Relaxed structures from a DFT study of the gas-phase abstraction Zn(CH3)2 + NH2 → Zn(CH2)(CH3) + NH3

They can include metastable forms and fragments. Learned potentials proposed many of the starting structures.

The products' complex (2 C, 8 H, 1 N and 1 Zn atoms, doublet), relaxed in ωB97X-D3(BJ):
12
pbc="F F F"
Zn -0.056 -0.56 -0.317
C -1.879 -1.196 -0.513
H -1.339 1.356 1.339
H -2.172 -2.125 -1.026
H -2.77 -0.677 -0.123
C 1.904 -0.504 -0.477
H 2.238 0.415 -0.993
H 2.321 -1.358 -1.036
H 2.387 -0.503 0.517
N -0.447 1.395 0.858
H -0.469 2.191 0.229
H 0.282 1.566 1.542

The reactants' complex (2 C, 8 H, 1 N and 1 Zn atoms, doublet), relaxed in ωB97X-D3(BJ):
12
pbc="F F F"
Zn 0.006 -0.762 0.249
C 0.609 1.66 -0.42
H -0.3 1.965 -0.943
H 1.466 1.302 -0.997
H 0.768 1.998 0.608
C -1.853 -0.631 -0.299
H -2.398 -1.568 -0.098
H -2.368 0.18 0.241
H -1.933 -0.421 -1.379
N 1.706 -1.197 0.759
H 2.391 -0.493 0.989
H 1.904 -2.032 1.29
